DFT results

B2GP-PLYP-D3(BJ)//ωB97X-D3(BJ) gives the gas-phase dissociative ionization e⁻ + NbH2 → NbH⁺ + H + 2 e⁻ (remark: not checked against measurements) a 0 K thermochemical threshold energy of 9.63 eV.

ωB97M-V//ωB97X-D3(BJ) predicts that the gas-phase ion-pair formation e⁻ + SiMe(NEt2) → SiMe⁻ + NEt2⁺ (rearranged) + e⁻ (remark: not checked against measurements) has a 0 K thermochemical threshold energy of 8.40 eV.